Computed values

Within r²SCAN+rVV10, the etch step (*O)3TiF + HF(g) → (*O)2TiF2···*OH (HF adding across the Ti-O back bond; Ti in place of the reacting Si atom) on α-cristobalite SiO2(101) with 4.9 single silanols per nm² (1.63 nm² cell) is found to have a Ti-F distance at the transition state (a bond that the reaction forms) of 2.09 Å, a O-H distance at the transition state (a bond that the reaction forms) of 1.26 Å, a scissile F–H bond length in the transition structure of 1.10 Å and a lower bound on the imaginary frequency of the transition state of 364 cm⁻¹.
Within r²SCAN+rVV10, the etch step *TiF2 + HF(g) → *TiF2-F + H (on 1 F) (HF splitting its H-F bond) on fluorinated anatase TiO2(101), with 5.2 terminal F and 5.2 bridging F per nm² (1.16 nm² surface cell) is found to have a Ti-F distance at the transition state (a bond that the reaction forms) of 2.05 Å, a scissile F–H bond length in the transition structure of 1.13 Å and a lower bound on the imaginary frequency of the transition state of 320 cm⁻¹.